DFT results

Compound, Space group, Case, Theory, Remark, Resonant frequency of phonon–defect scattering [THz]
3C-SiC, "F-43m, no. 216", "Cu interstitial defect (Cu_{i}), charge +1", r²SCAN + T-matrix, not checked against measurements; the defect's scattering is probably a little low; a weak resonance can come from the cell's size, 4.8